First-principles data

aqueous conversion of [Ru(C4H13N3)(H2O)3]³⁺ (octahedral, doublet, ligand bound by 3 amine N) to [Ru(C4H14N3)(OH)(H2O)3]³⁺ (octahedral, doublet, ligand bound by 2 amine N, protonated at amine N), balanced by liquid water; ligand, in any protonation state: diethylenetriamine | ωB97M-V/SMD//B3LYP-D4 with 12 explicit outer waters and a learned potential's vibrations (remark: not checked against measurements; unsure by about 10 kJ/mol) | ΔG° at 25 °C 28.0 kJ/mol
gas-phase dissociative electron attachment e⁻ + AlMe2(OMe) → AlMe(OMe) + CH3⁻ | CCSD(T)//ωB97X-D3(BJ) (remark: not checked against measurements) | thermochemical threshold at 0 K 3.47 eV
free-standing Hf0.5Zr0.5O2 slab (parent phase: tetragonal P42/nmc, orientation: (110), cation layers: 6), indexed on a 3.6 × 3.6 × 5.2 Å cell, Hf and Zr in alternate planes, in-plane lattice relaxed, with areas as cut, bare | r2SCAN+rVV10 (remark: not checked against measurements) | specific surface energy (mean of both faces) 2.10 J m-2 | energy with respect to the bulk monoclinic (P21/c) phase 668.6 meV per cation | ΔE_bulk of the parent phase relative to the m-phase (P21/c) 94.9 meV per cation | magnitude of the vacuum-level step across the film 0.01 eV
amorphous indium gallium zinc oxide with an atomic ratio of In:Ga:Zn = 4:1:1, O atom (bonded to 2 In and 1 Ga at 1.82 to 2.08 Å), non-defective cell, melt-quench realization 2 | r2SCAN (remark: such values missed their lab check; a learned potential made the glass) | C_Q(¹⁷O) 3.84 MHz | asymmetry ηQ of the quadrupole coupling tensor 0.42
the reaction Ru(chd)(CO)3(g) → Ru(s) + chd(g) + 3 CO(g), chd: 1,3-cyclohexadiene | rev-vdW-DF2 (remark: this method missed its lab check, putting depositions too far uphill) | electronic energy change of the reaction, ΔE 2.79 eV | Gibbs free energy of reaction at 200 °C and 1 bar partial pressure of each gas 0.48 eV | Gibbs free energy of reaction at 300 °C and 1 bar partial pressure of each gas 0.04 eV | Gibbs free energy of reaction at 400 °C and 1 bar partial pressure of each gas -0.39 eV
α-cristobalite SiO2(101) at a single-silanol coverage of 4.9 groups/nm², etch step (*O)2(*S)SiF + HF(g) → (*O)2SiF2 + *SH (HF breaking the Si-S back bond; S in place of one of the site's O neighbours), lateral cell size: 1.63 nm² | r2SCAN+rVV10 (remark: not checked against measurements) | pre-reaction adsorption energy (negative = favorable) -0.74 eV | energy change on forming the product from the separated reactants -0.20 eV
gas-phase dissociative electron attachment e⁻ + TiCl3(OPh) → TiCl2(OPh) + Cl⁻ | ωB97M-V//ωB97X-D3(BJ) (remark: not checked against measurements) | thermochemical threshold at 0 K 0.16 eV
vacant O site near the boundary between non-crystalline HfO2 and non-crystalline In3GaZn2O8, layer: amorphous HfO2, distance from interface 1: 4.4 Å, bonded atoms: 3 Hf | HSE06 (remark: one site in one model) | spin-only total magnetic moment of the supercell, charge state +1 1 μB | nearest Hf–Hf spacing across the vacancy for q = +1 3.37 Å | peak single-atom spin from Hirshfeld population analysis, on Hf, in the +1 charge state 0.31 μB
hydrogenated amorphous silicon carbon nitride (SiCN:H) with 21 at.% H (model composition Si46N32C26H28), reaction Si-N + HF → Si-F + H-N of one molecule with one Si-N bond, at one 1.73 Å bond picked as typical, with the attacked Si bonded to 2 N and 2 C, and the leaving N to 3 Si at angles of 121° and 122° to the bond, before the molecule comes | r2SCAN+rVV10 (remark: the glass is a bond-switching model) | net charge on the attacked Si by Bader partitioning 2.95 e | q_Bader(leaving N) -2.30 e
otherwise H-covered Si(110), reaction Si3H8(g) → Si3H7* + H* (dissociative adsorption) at two bonded surface atoms (bare Si and bare Si), 1.25 nm² cell | HSE06-D3(BJ)//r2SCAN+rVV10 with a CCSD(T) cluster correction (remark: not checked against measurements) | adsorption energy prior to reaction (negative values indicate binding) -0.66 eV | E(product) − E(separated reactants) -2.59 eV
amorphous In-Ga-Zn oxide (In:Ga:Zn = 2:3:1), O atom (bonded to 1 In, 1 Ga and 1 Zn; 2.82 Å from the defect) at interstitial H (charge -1; as H on metal; nearest metals Ga at 1.6 Å, In at 2.2 Å, Ga at 3.0 Å, Zn at 3.0 Å and Ga at 3.3 Å) | r2SCAN (remark: such values missed their lab check; a learned potential made the glass; usually not the lowest form at this charge; includes a lasting rearrangement of the glass) | C_Q(¹⁷O) 5.21 MHz | asymmetry ηQ of the quadrupole coupling tensor 0.43
dissociation of adsorbed MoNF5 into adsorbed MoF5 and N on Mo/N-terminated β-Mo2N(001) | rev-vdW-DF2 (remark: this method puts whole depositions too far uphill) | ΔEr (each adsorbed species calculated separately) -1.45 eV
the aqueous cleavage of the Si-O bond of SiH(OSiH3)2-OSiH3 (a cluster model of hydrogen silsesquioxane) by HF, 3 further explicit waters, etchant at 1 mol/L, associative path | ωB97M-V/SMD//B3LYP-D4 (remark: this method missed its lab check) | ΔGRC relative to isolated reactants (T = 25 °C) 39.6 kJ/mol | free energy of TS1 (Si–F formation with H transfer) relative to the isolated reactants at 25 °C 59.9 kJ/mol | relative free energy ΔG of the adduct IM1 at 25 °C (separated reactants taken as zero) 51.6 kJ/mol | ΔG(separated reactants → adduct Int2) at 25 °C 45.3 kJ/mol | ΔG(separated reactants → Si-O cleavage TS3) at 25 °C 46.3 kJ/mol | Gibbs free energy of the product complex relative to the separated reactants at 25 °C 26.1 kJ/mol
Si(CH3)4 + SiH2 → CH3SiH2Si(CH3)2CH3 (insertion, gas phase) | PW6B95-D3(BJ)//ωB97X-D3(BJ) | ΔH_rxn at 298 K -221.4 kJ/mol
gas-phase dissociative ionization e⁻ + Mg(NEtMe)(OH) → Mg(OH)⁺ + NEtMe + 2 e⁻ | PBE0-D3(BJ)//ωB97X-D3(BJ) (remark: not checked against measurements) | thermochemical threshold at 0 K 10.25 eV
Ce-doped t-HfO2 (P42/nmc, 6.25% Ce on cation sites), in-plane cell vectors of the polar phase's (111) plane scaled by -1% biaxial strain, own orientation of lowest energy, one special quasi-random Hf30Ce2O64 cell | HSE06 on r2SCAN+rVV10 geometries (remark: the same calculation in r2SCAN+rVV10 missed its lab check; the tetragonal cell is distorted, and is tetragonal only on average) | total energy relative to the ferroelectric orthorhombic (Pca2_1) film 29.8 meV per formula unit
amorphous indium gallium zinc oxide with an atomic ratio of In:Ga:Zn = 5:1:3, In atom (with a share of the trapped electrons; neighbours O at 2.15, 2.17, 2.19 and 2.36 Å; nearest metal In at 3.11 Å; 3.06 Å from the defect) at interstitial H (charge -1; as a hydroxyl; nearest metals Zn at 2.4 Å, In at 2.6 Å, In at 2.7 Å, In at 2.7 Å and In at 2.8 Å) | HSE06 ΔSCF on r2SCAN geometries (remark: not checked against measurements; a learned potential made the glass; it may ionize in a larger cell; metals trap two of the electrons, and in HSE06 such forms are almost never as stable as charge +1; without the cell's charged background, about 0.2 eV higher per unit of positive charge) | In 3d chemical shift in binding energy, referenced to the average of all In sites in the defect-free film -0.71 eV
regular O atom near the a-Al2O3/a-In3GaZn2O8 interface, 2.1 Å into the amorphous Al2O3 from interface 2, total charge +1, reaction: O-H → H on another O, sought towards the channel's middle | HISS (remark: one path at one site in one model; an end point may not be fully relaxed; not checked against measurements) | forward energy barrier 0.84 eV | barrier height for the reverse reaction 0.24 eV | ΔE_rxn 0.60 eV
HfSiO4 (space group I41/amd), vacancy of Hf, charge -1, spin 1/2, about C1 symmetry, nucleus: Hf with 8 O at 2.09 to 2.28 Å, 4.23 Å from the atom with the most spin | HSE06 (remark: this charge is never the stable one; the isotropic part lacks core polarization) | A_iso(¹⁷⁷Hf) -1.21 MHz | dipolar ¹⁷⁷Hf hyperfine coupling constant T (A∥ = a_iso + 2T) 0.13 MHz
gas-phase dissociation Al(CH2SiMe3)Cl2⁻ → Al(CH2SiMe3)Cl + Cl⁻ | ωB97M-V//ωB97X-D3(BJ) (remark: not checked against measurements) | ΔE_diss(0 K) 2.39 eV
the gas-phase dissociation Mo(PF3)3⁻ → Mo(PF3)2 + PF3⁻ | ωB97M-V//ωB97X-D3(BJ) (remark: not checked against measurements; a ground state's spin is unsure) | ΔE_diss(0 K) 4.55 eV
GaN (space group P63mc), hexagonal wurtzite, hydrostatic pressure held at 4 GPa, stretched along [2-1-10], other stresses kept at their hydrostatic values, stress and strain zeroed after pressurization | r2SCAN | volume strain εV in tension at ε = 26.2% 3.6 %
clean monoclinic ZrO2(-111), ordered monolayer of the thiol C10H5F17S (R-SH → RS* + H*, R = 1H,1H,2H,2H-perfluorodecyl, H* on a surface anion) | r2SCAN+rVV10 on rev-vdW-DF2 geometries (remark: not checked against measurements; a small difference, which magnifies errors; at one density or more, protons moved, so the layer isn't quite the equation's product) | ΔE_rxn per additional molecule for a coverage change from 2.25 to 3.38 nm⁻² (exothermic if negative) -1.7 eV
WSi2 (space group I4/mmm), substrate-free layer, 0.59 nm thick, parallel to the (101) plane, 6-atomic-layer slab, Si-terminated on both sides, unrelaxed spacing of 0.99 Å to the subsurface W layer | PBEsol + non-self-consistent spin-orbit coupling on rescaled r2SCAN geometries | density of states at the Fermi level 0.759 states/(eV atom)
amorphous InGaZnO4 of low density (5.53 g/cm³), O atom (bonded to 3 In at 2.01 to 2.59 Å), defect-free, quenched sample 4 | r2SCAN (remark: such values missed their lab check; a learned potential made the glass) | C_Q(¹⁷O) 4.80 MHz | asymmetry ηQ of the quadrupole coupling tensor 0.30
OH⁺ + ZnF + 2e⁻ fragmentation channel of gas-phase ZnF(OH) under electron impact | ωB97M-V//ωB97X-D3(BJ) (remark: not checked against measurements) | thermochemical threshold at 0 K 17.09 eV
gas-phase dissociative electron attachment e⁻ + Ni(EtCp)H → NiH⁻ + EtCp | r2SCAN-D4//ωB97X-D3(BJ) (remark: not checked against measurements; a ground state's spin is unsure) | thermochemical threshold at 0 K 2.43 eV
Na at an Ti site in a-TiSi, unweighted average over sites | RPBE on r2SCAN geometries (remark: not checked against measurements; a learned potential made the glass) | substitutional formation energy referenced to bulk Na and bulk Ti 2.32 eV
Hf(0001) substrate with a pseudomorphic Zn coating | r2SCAN+rVV10 (remark: this method missed its lab check on wetting; the slab's magnetism may be an artefact) | ΔEf (ML 1) per atom vs. unstrained bulk metal, negative for wetting -0.24 eV | layer 2 addition energy per atom, relative to the equilibrium bulk metal 0.03 eV | layer 3 addition energy per atom, relative to the equilibrium bulk metal 0.04 eV | areal energy cost of depositing the first monolayer from the bulk metal (negative if favorable) -0.44 J m-2 | energy released per atom on forming the first monolayer from free gas-phase atoms (positive if exothermic) 1.93 eV | overlayer-to-subsurface energy difference per atom, E_sub − E_surf, for the first ML capped by one substrate layer 0.38 eV
amorphous In-Ga-Zn oxide (In:Ga:Zn = 1:4:1), Ga atom (bonded to 5 O at 1.88 to 2.06 Å), defect-free, quenched sample 1 | HSE06 on r2SCAN geometries (remark: such values missed their lab check; a learned potential made the glass) | ⁷¹Ga quadrupole coupling constant (C_Q) 27.3 MHz
isolated TiO2(100) slab of 8 cation layers cleaved from bulk anatase (I41/amd), (2×1) cell, 10 H2O(ads)/72 Å² on each side | PBEsol on r2SCAN+rVV10 geometries (remark: not checked against measurements; these methods wrongly put other TiO2 phases below rutile) | energy with respect to bulk rutile (P42/mnm) and gas-phase H2O at 0 K -362.6 meV per cation | energy of the bulk counterpart above bulk rutile (P42/mnm) -63.4 meV per cation
the gas-phase dissociation AlMe(NHMe) → AlMe + NHMe | B2GP-PLYP-D3(BJ)//ωB97X-D3(BJ) (remark: not checked against measurements) | BDE(0 K) 2.70 eV